First-principles data

LaTh₂PS₄ [Pnma] by r2SCAN+rVV10 -> formation energy -2.17 eV per atom